Computed values

r²SCAN predicts that ordered Sb-for-Cu substitution (1 per 16 Cu sites) in Cu [#225] (neutral Cu₁₅Sb cell of space group Im-3m, uniaxial tension along [110], other stress components relaxed) has a transverse strain (along [001], at 8.8% tensile strain) of -9.0 % and a transverse strain (along [001], at 10% tensile strain) of -10.9 %.